Relaxed structures from a DFT study of Se on Ge's site at the 30° Shockley partial in Ge (Fd-3m)

They can include metastable forms and reference structures, such as a clean host or a free molecule. Learned potentials proposed many of the starting structures, and made any amorphous part.

The defect in the dipole's cell (Ge575Se), relaxed in r2SCAN:
576
Lattice="21.4749 -19.7064 0.976 20.3655 19.7064 -0.8394 0 0 16.0607" pbc="T T T"
Ge 12.512 9.416 -0.348
Ge 28.773 10.252 -0.275
Ge 17.226 6.143 -0.17
Ge 26.498 6.96 -0.187
Ge 19.524 9.417 -0.156
Ge 26.474 9.41 -0.197
Ge 14.845 10.249 -0.236
Ge 14.862 12.727 -0.233
Ge 21.948 2.859 -0.056
Ge 17.282 3.685 -0.098
Ge 24.252 3.683 -0.08
Ge 24.192 6.137 -0.137
Ge 19.548 6.958 -0.138
Ge 21.845 10.233 -0.148
Ge 21.849 12.692 -0.119
Ge 17.205 13.531 -0.142
Ge 24.165 13.511 -0.142
Ge 17.247 15.998 -0.077
Ge 24.201 15.968 -0.076
Ge 19.598 16.814 -0.035
Ge 19.753 -0.417 0.083
Ge 15.202 0.404 0.072
Ge 22.053 0.404 0.06
Ge 12.936 -0.429 0.155
Ge 12.968 -2.899 0.288
Ge 26.896 -2.872 0.255
Ge 29.328 -6.953 0.414
Ge 31.673 -3.596 0.444
Ge 10.745 -6.299 0.465
Ge 31.664 -6.095 0.514
Ge 10.739 -3.894 0.462
Ge 8.409 -7.023 0.588
Ge 6.138 -2.899 0.704
Ge 34.045 -2.804 0.801
Ge 6.201 -0.414 0.881
Ge 3.945 0.426 0.981
Ge 41.292 -0.42 1.114
Ge 39.01 0.433 1.175
Ge 4.234 2.884 1.207
Ge 6.603 3.684 1.283
Ge 34.261 -0.353 1.359
Ge 6.649 6.151 1.368
Ge 34.55 3.851 1.572
Ge 34.576 6.272 1.583
Ge 8.998 6.936 1.576
Ge 11.347 10.266 1.63
Ge 32.263 3.017 1.744
Ge 13.714 6.132 1.74
Ge 29.961 7.011 1.683
Ge 29.945 9.451 1.702
Ge 9.599 -0.653 1.797
Ge 11.437 2.806 1.752
Ge 13.758 3.667 1.83
Ge 27.672 6.15 1.808
Ge 16.041 6.961 1.818
Ge 16.025 9.427 1.785
Ge 18.354 10.242 1.844
Ge 25.315 10.225 1.821
Ge 25.312 12.675 1.845
Ge 18.464 2.859 1.933
Ge 25.426 2.862 1.927
Ge 20.776 3.68 1.94
Ge 27.72 3.695 1.863
Ge 20.716 6.136 1.879
Ge 23.03 6.953 1.871
Ge 23.003 9.408 1.856
Ge 18.366 12.707 1.869
Ge 20.695 13.519 1.896
Ge 30.105 -0.392 2.029
Ge 25.565 0.406 2.015
Ge 20.738 15.979 1.965
Ge 23.065 16.805 1.953
Ge 16.291 -0.419 2.132
Ge 23.262 -0.418 2.056
Ge 11.75 0.381 2.136
Ge 18.593 0.406 2.088
Ge 18.78 -16.802 2.212
Ge 21.101 -15.979 2.185
Ge 21.07 -3.687 2.206
Ge 16.421 -2.874 2.224
Ge 23.383 -2.872 2.207
Ge 21.146 -13.519 2.255
Ge 16.532 -12.663 2.324
Ge 23.471 -12.705 2.267
Ge 16.529 -10.218 2.344
Ge 23.484 -10.243 2.296
Ge 18.841 -9.406 2.299
Ge 25.813 -9.433 2.341
Ge 18.815 -6.955 2.282
Ge 25.8 -6.969 2.317
Ge 21.128 -6.141 2.267
Ge 14.128 -3.708 2.293
Ge 28.088 -3.683 2.308
Ge 14.172 -6.16 2.351
Ge 28.129 -6.15 2.394
Ge 9.579 -3.009 2.436
Ge 30.409 -2.824 2.379
Ge 32.247 0.66 2.381
Ge 30.493 -10.284 2.504
Ge 11.895 -9.45 2.469
Ge 11.88 -7.014 2.487
Ge 32.842 -6.953 2.556
Ge 7.254 -6.22 2.615
Ge 35.186 -6.149 2.75
Ge 7.274 -3.781 2.658
Ge 35.229 -3.675 2.811
Ge 7.575 0.372 2.805
Ge 37.6 -2.885 2.932
Ge 2.829 -0.429 2.982
Ge 0.547 0.419 3.043
Ge 37.894 -0.427 3.174
Ge 35.64 0.41 3.284
Ge 7.801 2.82 3.272
Ge 35.704 2.897 3.478
Ge 10.177 6.075 3.62
Ge 33.422 7.05 3.605
Ge 10.174 3.579 3.684
Ge 31.102 3.895 3.716
Ge 31.093 6.301 3.708
Ge 12.512 6.933 3.719
Ge 12.515 9.417 3.666
Ge 28.789 10.236 3.741
Ge 17.222 6.132 3.84
Ge 26.51 6.963 3.826
Ge 26.479 9.415 3.818
Ge 14.851 10.241 3.781
Ge 14.868 12.716 3.798
Ge 14.954 2.85 3.881
Ge 28.875 2.891 3.874
Ge 17.278 3.674 3.917
Ge 24.261 3.681 3.933
Ge 24.204 6.137 3.877
Ge 19.543 6.956 3.876
Ge 19.523 9.417 3.855
Ge 21.844 10.233 3.865
Ge 21.855 12.693 3.892
Ge 17.208 13.519 3.885
Ge 24.175 13.512 3.869
Ge 24.217 15.971 3.932
Ge 28.91 0.42 4.004
Ge 21.957 2.861 3.959
Ge 17.261 15.982 3.965
Ge 19.6 16.808 3.995
Ge 19.802 -0.412 4.086
Ge 26.646 -0.417 4.079
Ge 15.079 0.399 4.121
Ge 22.103 0.407 4.064
Ge 22.227 -16.816 4.182
Ge 17.639 -15.969 4.239
Ge 24.565 -15.989 4.201
Ge 17.594 -3.69 4.232
Ge 24.56 -3.697 4.238
Ge 19.897 -2.867 4.201
Ge 12.77 -0.457 4.234
Ge 17.675 -13.512 4.306
Ge 24.622 -13.527 4.278
Ge 19.991 -12.696 4.272
Ge 26.961 -12.718 4.341
Ge 19.995 -10.238 4.301
Ge 22.315 -9.424 4.3
Ge 15.345 -6.962 4.348
Ge 22.293 -6.966 4.283
Ge 24.615 -6.155 4.308
Ge 17.651 -6.142 4.29
Ge 12.97 -2.903 4.311
Ge 26.875 -2.867 4.274
Ge 26.986 -10.249 4.363
Ge 15.367 -9.409 4.361
Ge 29.333 -6.956 4.429
Ge 13.063 -10.234 4.455
Ge 29.325 -9.439 4.482
Ge 10.697 -6.168 4.492
Ge 31.67 -6.103 4.524
Ge 10.681 -3.707 4.495
Ge 31.682 -3.608 4.452
Ge 8.405 -7.023 4.606
Ge 6.178 -2.929 4.709
Ge 34.07 -2.856 4.832
Ge 6.396 -0.463 4.827
Ge 4.094 0.404 4.946
Ge 32.317 0.638 4.942
Ge 41.225 -0.426 5.174
Ge 4.257 2.873 5.211
Ge 34.452 -0.43 5.263
Ge 38.941 0.419 5.25
Ge 6.617 3.674 5.278
Ge 6.657 6.144 5.372
Ge 34.59 3.781 5.507
Ge 32.297 2.989 5.618
Ge 34.594 6.22 5.568
Ge 9.003 6.931 5.586
Ge 11.344 10.261 5.644
Ge 29.942 9.457 5.749
Ge 11.405 2.788 5.78
Ge 13.74 3.647 5.848
Ge 13.703 6.116 5.758
Ge 27.664 6.156 5.835
Ge 16.037 6.938 5.828
Ge 29.953 7.02 5.754
Ge 16.03 9.4 5.794
Ge 25.313 10.221 5.837
Ge 30.269 -0.371 5.928
Ge 18.469 2.863 5.947
Ge 27.71 3.702 5.878
Ge 20.718 6.138 5.891
Ge 23.032 6.952 5.883
Ge 23.001 9.407 5.87
Ge 18.356 10.229 5.859
Ge 18.374 12.692 5.887
Ge 25.305 12.671 5.867
Ge 20.702 13.513 5.909
Ge 25.419 2.864 5.954
Ge 20.781 3.682 5.954
Ge 20.753 15.973 5.981
Ge 23.08 16.805 5.963
Ge 16.331 -0.419 6.099
Ge 23.233 -0.419 6.109
Ge 18.622 0.409 6.073
Ge 25.525 0.409 6.086
Ge 18.756 -16.814 6.228
Ge 21.082 -15.983 6.203
Ge 21.063 -3.69 6.222
Ge 16.427 -2.874 6.232
Ge 23.373 -2.874 6.223
Ge 21.135 -13.524 6.273
Ge 16.533 -12.676 6.327
Ge 23.461 -12.704 6.285
Ge 23.48 -10.242 6.311
Ge 18.838 -9.414 6.313
Ge 18.81 -6.96 6.3
Ge 25.803 -6.965 6.33
Ge 21.122 -6.146 6.284
Ge 14.135 -3.709 6.316
Ge 28.097 -3.67 6.314
Ge 11.575 0.354 6.257
Ge 16.527 -10.227 6.355
Ge 25.811 -9.43 6.357
Ge 14.177 -6.161 6.361
Ge 28.135 -6.142 6.404
Ge 30.43 -2.811 6.376
Ge 30.492 -10.29 6.518
Ge 11.891 -9.446 6.463
Ge 11.882 -7.013 6.455
Ge 32.834 -6.959 6.576
Ge 7.245 -6.226 6.638
Ge 9.544 -2.999 6.586
Ge 7.25 -3.789 6.706
Ge 35.18 -6.172 6.78
Ge 35.221 -3.7 6.853
Ge 2.891 -0.427 6.94
Ge 7.388 0.407 6.929
Ge 37.578 -2.892 6.959
Ge 0.602 0.414 7.018
Ge 37.741 -0.424 7.24
Ge 9.527 -0.647 7.26
Ge 7.763 2.839 7.306
Ge 35.445 0.445 7.369
Ge 35.661 2.914 7.501
Ge 10.165 6.074 7.639
Ge 33.434 7.018 7.597
Ge 10.154 3.582 7.705
Ge 31.162 3.698 7.706
Ge 31.144 6.163 7.711
Ge 12.504 6.926 7.734
Ge 12.511 9.406 7.679
Ge 26.497 6.96 7.847
Ge 26.472 9.41 7.836
Ge 14.856 10.205 7.786
Ge 28.771 10.251 7.761
Ge 14.882 12.666 7.799
Ge 14.968 2.852 7.893
Ge 28.876 2.886 7.882
Ge 17.283 3.685 7.932
Ge 17.226 6.143 7.859
Ge 24.192 6.137 7.896
Ge 19.548 6.958 7.892
Ge 19.523 9.418 7.875
Ge 21.844 10.232 7.883
Ge 21.848 12.691 7.913
Ge 17.211 13.508 7.894
Ge 24.164 13.51 7.888
Ge 29.088 0.438 7.96
Ge 21.95 2.859 7.978
Ge 24.254 3.683 7.954
Ge 17.267 15.972 7.976
Ge 24.199 15.967 7.955
Ge 19.609 16.802 8.006
Ge 19.755 -0.416 8.117
Ge 26.777 -0.418 8.064
Ge 15.202 0.405 8.102
Ge 22.056 0.404 8.096
Ge 22.234 -16.821 8.186
Ge 24.573 -15.995 8.203
Ge 17.587 -3.69 8.25
Ge 24.559 -3.694 8.247
Ge 19.89 -2.871 8.219
Ge 12.936 -0.428 8.185
Ge 17.617 -15.981 8.259
Ge 17.662 -13.521 8.322
Ge 24.624 -13.533 8.285
Ge 19.98 -12.702 8.289
Ge 26.964 -12.731 8.35
Ge 19.992 -10.243 8.315
Ge 22.312 -9.427 8.315
Ge 22.294 -6.967 8.296
Ge 24.616 -6.154 8.32
Ge 17.64 -6.146 8.307
Ge 12.968 -2.898 8.319
Ge 26.878 -2.874 8.28
Ge 26.983 -10.259 8.375
Ge 15.361 -9.423 8.374
Ge 15.333 -6.972 8.365
Ge 29.321 -6.962 8.443
Ge 13.051 -10.24 8.46
Ge 29.32 -9.446 8.495
Ge 10.743 -6.294 8.5
Ge 31.657 -6.109 8.544
Ge 10.737 -3.89 8.495
Ge 31.654 -3.612 8.466
Ge 8.408 -7.023 8.622
Ge 6.137 -2.899 8.735
Ge 34.036 -2.883 8.865
Ge 6.199 -0.414 8.912
Ge 3.941 0.423 9.012
Ge 41.279 -0.431 9.154
Ge 38.989 0.412 9.216
Ge 4.231 2.88 9.237
Ge 6.6 3.679 9.312
Ge 34.264 -0.436 9.378
Ge 6.644 6.145 9.397
Ge 34.568 3.776 9.549
Ge 34.585 6.217 9.588
Ge 8.994 6.927 9.604
Ge 29.966 7.003 9.719
Ge 29.947 9.445 9.737
Ge 11.34 10.249 9.655
Ge 9.598 -0.651 9.827
Ge 11.435 2.807 9.782
Ge 32.27 2.993 9.764
Ge 13.712 6.132 9.771
Ge 27.673 6.152 9.843
Ge 16.026 9.419 9.823
Ge 13.756 3.667 9.859
Ge 27.725 3.698 9.9
Ge 20.714 6.137 9.911
Ge 16.041 6.955 9.851
Ge 23.028 6.954 9.903
Ge 23.001 9.408 9.888
Ge 18.354 10.237 9.879
Ge 25.313 10.225 9.852
Ge 18.366 12.701 9.911
Ge 25.31 12.675 9.877
Ge 20.695 13.516 9.93
Ge 18.462 2.862 9.965
Ge 25.431 2.862 9.963
Ge 20.775 3.68 9.972
Ge 20.744 15.975 10.006
Ge 23.068 16.803 9.988
Ge 23.268 -0.418 10.094
Ge 30.105 -0.419 10.062
Ge 18.591 0.408 10.12
Ge 25.575 0.406 10.057
Ge 18.766 -16.82 10.233
Ge 21.088 -15.989 10.21
Ge 21.069 -3.689 10.236
Ge 23.382 -2.874 10.238
Ge 16.29 -0.419 10.164
Ge 11.749 0.382 10.166
Ge 21.136 -13.529 10.283
Ge 16.528 -12.681 10.346
Ge 23.461 -12.714 10.296
Ge 23.475 -10.253 10.324
Ge 18.838 -9.416 10.326
Ge 18.813 -6.962 10.311
Ge 25.788 -6.981 10.344
Ge 21.126 -6.146 10.296
Ge 14.128 -3.707 10.324
Ge 28.061 -3.702 10.325
Ge 16.422 -2.874 10.255
Ge 16.526 -10.231 10.369
Ge 25.803 -9.445 10.37
Ge 14.172 -6.16 10.381
Ge 28.114 -6.169 10.422
Ge 30.375 -2.86 10.397
Ge 32.27 0.616 10.36
Ge 30.485 -10.297 10.534
Ge 11.896 -9.454 10.497
Ge 11.88 -7.016 10.517
Ge 9.578 -3.006 10.468
Ge 32.831 -6.977 10.588
Ge 7.252 -6.218 10.647
Ge 7.274 -3.78 10.688
Ge 35.195 -6.226 10.766
Ge 35.225 -3.781 10.832
Ge 7.574 0.373 10.835
Ge 37.578 -2.924 10.97
Ge 2.823 -0.43 11.014
Ge 0.537 0.412 11.079
Ge 37.898 -0.464 11.237
Ge 35.668 0.461 11.225
Ge 7.8 2.82 11.303
Ge 35.704 2.928 11.52
Ge 33.435 7.024 11.615
Ge 10.172 3.579 11.715
Ge 10.175 6.075 11.651
Ge 31.107 6.28 11.74
Ge 12.511 9.416 11.699
Ge 31.128 3.866 11.754
Ge 12.51 6.933 11.751
Ge 26.479 9.416 11.849
Ge 14.848 10.236 11.819
Ge 28.789 10.236 11.771
Ge 14.863 12.709 11.84
Ge 14.952 2.852 11.912
Ge 28.889 2.889 11.908
Ge 17.218 6.138 11.878
Ge 24.203 6.137 11.908
Ge 19.541 6.956 11.909
Ge 26.509 6.965 11.857
Ge 19.522 9.416 11.89
Ge 21.843 10.233 11.898
Ge 21.854 12.693 11.926
Ge 17.202 13.522 11.923
Ge 24.174 13.512 11.901
Ge 28.945 0.419 12.045
Ge 21.956 2.861 11.989
Ge 17.275 3.678 11.951
Ge 24.261 3.681 11.964
Ge 17.252 15.988 12.01
Ge 24.22 15.971 11.965
Ge 19.594 16.808 12.029
Ge 19.801 -0.413 12.117
Ge 26.67 -0.421 12.12
Ge 22.101 0.407 12.095
Ge 22.216 -16.824 12.21
Ge 24.554 -15.999 12.229
Ge 19.899 -2.868 12.232
Ge 15.077 0.401 12.152
Ge 17.651 -15.969 12.267
Ge 17.673 -13.511 12.335
Ge 24.61 -13.541 12.306
Ge 19.991 -12.697 12.302
Ge 19.994 -10.239 12.33
Ge 22.315 -9.426 12.33
Ge 22.292 -6.968 12.313
Ge 24.615 -6.158 12.338
Ge 17.652 -6.145 12.319
Ge 17.595 -3.692 12.262
Ge 24.56 -3.698 12.269
Ge 12.97 -2.902 12.341
Ge 26.878 -2.874 12.304
Ge 12.768 -0.455 12.264
Ge 26.946 -12.739 12.37
Ge 26.964 -10.278 12.391
Ge 15.369 -9.413 12.386
Ge 15.346 -6.965 12.375
Ge 31.609 -3.718 12.433
Ge 13.07 -10.253 12.472
Ge 29.297 -9.481 12.513
Ge 29.294 -7.014 12.453
Ge 10.697 -6.169 12.52
Ge 10.681 -3.707 12.525
Ge 8.405 -7.022 12.636
Ge 31.617 -6.182 12.555
Ge 6.18 -2.928 12.74
Ge 33.935 -2.907 12.696
Ge 6.398 -0.462 12.856
Ge 32.326 0.642 12.926
Ge 4.096 0.403 12.975
Ge 41.219 -0.426 13.214
Ge 4.254 2.872 13.24
Ge 38.936 0.431 13.305
Ge 6.615 3.673 13.309
Se 34.559 -0.355 13.383
Ge 6.654 6.141 13.402
Ge 34.621 3.807 13.574
Ge 34.6 6.245 13.601
Ge 9.001 6.929 13.618
Ge 32.339 2.985 13.674
Ge 11.34 10.259 13.678
Ge 11.404 2.79 13.813
Ge 13.701 6.121 13.792
Ge 29.959 7.015 13.779
Ge 16.023 9.415 13.839
Ge 29.945 9.453 13.774
Ge 13.738 3.65 13.88
Ge 27.715 3.7 13.908
Ge 20.717 6.137 13.922
Ge 27.667 6.155 13.863
Ge 16.033 6.949 13.868
Ge 23.03 6.953 13.913
Ge 23.001 9.407 13.901
Ge 18.354 10.232 13.893
Ge 25.312 10.222 13.867
Ge 18.372 12.695 13.921
Ge 25.306 12.671 13.897
Ge 20.7 13.516 13.941
Ge 30.306 -0.422 13.968
Ge 18.467 2.862 13.977
Ge 25.422 2.864 13.982
Ge 20.778 3.681 13.984
Ge 20.753 15.976 14.013
Ge 23.08 16.805 13.994
Ge 16.328 -0.42 14.129
Ge 23.236 -0.42 14.136
Ge 18.619 0.409 14.101
Ge 25.529 0.408 14.114
Ge 21.086 -15.978 14.235
Ge 18.76 -16.798 14.264
Ge 21.136 -13.518 14.305
Ge 23.462 -12.703 14.315
Ge 23.48 -10.242 14.343
Ge 18.844 -9.407 14.344
Ge 18.814 -6.955 14.33
Ge 21.127 -6.143 14.315
Ge 14.135 -3.711 14.345
Ge 21.068 -3.688 14.253
Ge 28.099 -3.682 14.344
Ge 16.427 -2.875 14.261
Ge 23.379 -2.874 14.256
Ge 11.574 0.356 14.289
Ge 16.541 -12.661 14.358
Ge 16.532 -10.216 14.384
Ge 25.81 -9.434 14.387
Ge 25.801 -6.968 14.362
Ge 14.178 -6.164 14.389
Ge 28.133 -6.155 14.431
Ge 30.444 -2.864 14.393
Ge 30.488 -10.294 14.549
Ge 11.896 -9.456 14.483
Ge 11.885 -7.021 14.478
Ge 32.824 -6.964 14.605
Ge 9.546 -2.999 14.616
Ge 7.246 -6.225 14.667
Ge 7.251 -3.788 14.736
Ge 35.155 -6.125 14.791
Ge 35.147 -3.642 14.787
Ge 37.52 -2.861 14.975
Ge 2.898 -0.427 14.969
Ge 0.615 0.419 15.045
Ge 7.388 0.409 14.959
Ge 9.528 -0.647 15.29
Ge 37.712 -0.382 15.288
Ge 7.764 2.841 15.336
Ge 35.504 0.695 15.554
Ge 35.721 3.095 15.621
Ge 33.434 7.033 15.632
Ge 10.154 3.585 15.739
Ge 31.165 3.701 15.744
Ge 10.167 6.078 15.671
Ge 31.147 6.167 15.738
Ge 12.505 6.933 15.769
Ge 14.967 2.852 15.924
Ge 28.881 2.881 15.907
Ge 29.101 0.432 15.984
Ge 26.784 -0.419 16.087
Ge 22.239 -16.816 16.218
Ge 24.576 -15.99 16.233
Ge 19.891 -2.871 16.249
Ge 17.679 -15.904 16.301
Ge 24.628 -13.529 16.315
Ge 20.005 -12.668 16.322
Ge 20.008 -10.217 16.349
Ge 22.325 -9.411 16.348
Ge 22.303 -6.955 16.329
Ge 17.641 -6.144 16.337
Ge 17.587 -3.689 16.279
Ge 24.571 -3.688 16.282
Ge 17.691 -13.463 16.356
Ge 26.968 -12.726 16.38
Ge 26.987 -10.254 16.406
Ge 15.363 -9.419 16.405
Ge 15.334 -6.97 16.395
Ge 24.625 -6.147 16.353
Ge 13.05 -10.23 16.49
Ge 29.324 -9.438 16.526
